First-principles data

When monoclinic Ba3ScMo2O9 (#8) is calculated with r2SCAN+U, the 5p orbital population per Ba atom (occupied states) is 5.9, the centroid of the occupied Ba 5p PDOS (E_VBM = 0) is -12.02 eV, the 3d orbital population per Sc atom (occupied states) is 1.3, the centroid of the occupied Sc 3d PDOS (E_VBM = 0) is -3.93 eV, the 4d orbital population per Mo atom (occupied states) is 3.6 and the centroid of the occupied Mo 4d PDOS (E_VBM = 0) is -4.43 eV.

We ran r2SCAN+U+rVV10 on CsMnAcBr6 (P-31c) and found that its mean Bader charge on cesium atoms is 0.87 e, its mean Bader charge on manganese atoms is 1.37 e, its mean Bader charge on actinium atoms is 2.18 e and its mean Bader charge on bromine atoms is -0.74 e.